Simulation summary

Crystal, Case, Functional, Remark, Result
initially bare amorphous HfO2 slab with 2.5 O/nm² removed and 2 Cl added in place of each, "periodic surface cell, 1.20 nm² in area", r²SCAN+rVV10, "a rebuilt layer, which a real surface needn't reach; one patch of a glass that a learned potential made", mean net atomic charge (Bader) of added Cl with 2 Hf neighbours -0.68 e; mean Cl-Hf bond length for added chlorine bonded to 2 Hf 2.586 Å
TaCl5 on N-terminated ε-TaN(10-11), -, RPBE//rev-vdW-DF2, the same calculation in rev-vdW-DF2 missed its lab check, "binding energy to the surface (negative if bound) -2.21 eV; formation energy relative to Ta(s), HCl(g) and H2(g) -5.96 eV"